First-principles data

We ran DFT-r2SCAN on Li2CoSe2 (Ibam, #72) and found that its E_f is -0.91 eV/atom. When Cs2HgS2 (I4/mmm, #139) is calculated with DFT-r2SCAN, the ρ_calc is 4.06 g/cm³ and the cohesive energy per atom is 2.58 eV/atom. We ran r²SCAN+D4 on VOBr2 (Imm2) and found that its net magnetization is 0.00 μB per atom. We ran DFT-r2SCAN on Li2PtSb (F-43m, #216) and found that its net magnetization is 0.00 μB per atom.